Simulation summary

Within DFT (PBE), monoclinic K2WO4 (C2/m) is found to have a calculated direct band gap of 4.869 eV.
Within MACE-MPA-0 (machine-learned potential), trigonal Ta2V2CN3 (P3m1) is found to have a lowest ω_opt(Γ) (< 0 if imaginary) of 66.99 cm⁻¹.